With LDA, we obtain for PbSbO$_2$Br in P2$_1$/m, no. 11 a volume of 21.2 Å³/atom. Calculations on AlN in F-43m (+3% uniaxial strain along [001]) with r²SCAN yield an energy relative to the unstrained cell of 5.972 meV/atom and a uniaxial stress, positive in tension of 6.543 GPa. With r2SCAN+D3(BJ), we obtain for LaCuS2 in P3m1 (at 3 GPa) a lowest optical phonon at the zone centre (negative if imaginary) of 77.62 cm⁻¹, a mean electronic relative permittivity of 7.927, a long-wavelength refractive index (mean over directions) of 2.816 and a birefringence (extraordinary less ordinary index) of 0.009. Calculations on GaAl$_2$P$_3$ (gallium aluminum phosphide) in P3m1, no. 156 (P = 4 GPa) with r²SCAN yield a change in volume of -3.955 %. With PBEsol, we obtain for LuScAu$_2$O$_6$ (lutetium scandium gold oxide) in P2/m, no. 10 (+4.5% biaxial strain parallel to (100)) (remark: without LO-TO splitting) a highest zone-center phonon frequency of 731 cm-1. With PBEsol, we obtain for NiCuAs$_2$ (nickel copper arsenide) in P-3m1, no. 164 a density of states within about 0.2 eV of the Fermi level of 0.369 states/eV per atom, a mean Fermi velocity of 6.816 10⁵ m/s, a shear modulus (Hill average) of 39.78 GPa, a Young's modulus (Hill average) of 108.2 GPa, an elastic constant C11 of 183.3 GPa and an elastic constant C12 of 126.1 GPa. Calculations on PtCu$_5$ intermetallic in P-62m, no. 189 with LDA+SOC yield a density of states within about 0.2 eV of the Fermi level of 0.367 states/eV per atom. With r²SCAN, we obtain for Zr$_2$AgAl$_3$ intermetallic in R-3m, no. 166 a density of states within about 0.2 eV of the Fermi level of 0.768 states/eV per atom, a Drude plasma energy (mean over directions) of 2.944 eV, a Drude plasma energy (in the basal plane) of 3.008 eV, a Drude plasma energy (along c) of 2.811 eV, a resistivity times mean free path, ρλ (mean over directions) of 19.30 10⁻¹⁶ Ω m² and a resistivity times mean free path, ρλ (in the basal plane) of 18.58 10⁻¹⁶ Ω m². With HSE06, we obtain for ordered In$_{0.8}$Ga$_{0.2}$P$_{0.2}$As$_{0.8}$ in Imm2, no. 44 a volume of 26.7 Å³/atom. With HSE06, we obtain for ordered CaAl$_{1.5}$Ga$_{0.5}$Te$_4$ in Pm, no. 6 (remark: doubtful: it includes the strain energy of another functional's geometry) an energy of mixing from CaAl2Te4 and CaGa2Te4 in the Cccm structure of 0.391 meV/atom. Calculations on CuAgZnIn intermetallic in F-43m, no. 216 with r²SCAN yield a formation energy of 0.06 eV/atom. Calculations on Lu$_2$O$_2$Te in P-3m1, no. 164 (-1% biaxial strain parallel to (10-10)) with HSE06 yield a computed smallest direct gap of 1.163 eV, an energy relative to the unstrained cell of 2.463 meV/atom and a mean in-plane stress, positive in tension of -2.226 GPa.